Calculated properties

CeCo3B2 (space group P6/mmm), neutral Co-on-B antisite, 36-atom cell by HSE06 => N(E) within ~0.4 eV of EF 0.323 states/eV per atom
Ca3CoRhO6 (space group R-3c), neutral Ca-on-Co antisite, 44-atom cell by r2SCAN (remark: doubtful: the run may have ended in a false, metastable or unconverged electronic or spin state) => N(E) within ~0.4 eV of EF 0.367 states/eV per atom, spin polarization near EF -69.67 %
Ag6 Mg1 Y1 (space group No. 12), neutral Ag-site vacancy (next to 8 Ag, 3 Mg and 1 Y), 32-atom cell by EV93 => N(E) within ~0.4 eV of EF 0.411 states/eV per atom
L12 FePd₃, Ag substituting for Pd, 1 in 24 by HSE06 => N(E) within ~0.4 eV of EF 0.360 states/eV per atom, spin polarization near EF -23.50 %, net spin magnetic moment per cell 36.21 Bohr magnetons, highest spin magnetic moment among all atomic sites 3.834 Bohr magnetons